We ran LDA on FeCd4OSe4 [I-4] (remark: doubtful: it includes the strain energy of another functional's geometry) and found that its ΔEf is -0.5 eV atom⁻¹.
When a neutral indium antisite on the gallium site in famatinite-type In0.75Ga0.25As [I-42m] (32-atom host supercell, chemical potentials taken from the elemental phases) is calculated with r2SCAN+D4 (remark: doubtful: it includes the strain energy of another functional's geometry), the E_f is 0.1 eV.